DFT results

crystal  symmetry  functional  remark  result
MnTiSr₂O₆  Fm3̄m, #225  LDA  not the ground state; doubtful  hole mass (harmonic mean over directions) 2.704 m_e
Cr2Ni3Zn  P4/mmm  PBE  -  density of states within about 0.4 eV of the Fermi level 1.007 states/eV per atom